formula; symmetry; system; functional; mean distance to the nearest neighbour [Å]; distance between the film's outermost nuclei [Å]; shortest distance between two atoms [Å]
(11-20) Sr2TeBr2 surface; P-3m1, No. 164; film 7.1 angstroms in thickness; HSE; 3.022; 4.883; 2.932
(100) Ru2ScP2 surface; I4/mmm, No. 139; film 6.0 angstroms in thickness; r²SCAN; 2.397; 4.187; 2.238
(010) Al5CuPtSr surface; Imm2, No. 44; film 7.3 angstroms in thickness; r²SCAN; 2.541; 6.085; 2.334
(010) orthorhombic nickel monogermanide surface; Pnma, No. 62; film 3.4 angstroms in thickness; r²SCAN; 2.346; 2.549; 2.346